Within PBEsol, K3RbF4 (Cmmm) is found to have a calculated minimum direct band gap of 5.673 eV.